Computed values

r2SCAN+rVV10 predicts that Cu₆AgCa₇O₁₂Cl₄ (P1) has an elongation of the equilibrium shape of 1.09, a flatness of the equilibrium shape of 3.57, a share of the equilibrium shape on its main form of face of 65 %, a mean surface energy of the equilibrium shape of 0.54 J/m², a formation energy of a 5 nm particle of -1.865 eV per atom and a sphericity of the equilibrium shape of 0.68.